Computed values

With PBEsol (partly with r2SCAN force constants) + T-matrix, we obtain for a titanium-on-zinc substitution in indium gallium zinc oxide (space group No. 160) (ordered model, charge +2) (remark: not checked against measurements; the defect's scattering is probably a little low; a charged defect's resonance can depend on the cell's size; the real, disordered material conducts heat much less well) a lowest resonant phonon-scattering frequency (sharp or broad, from the scattering phase shifts) of 2.4 THz.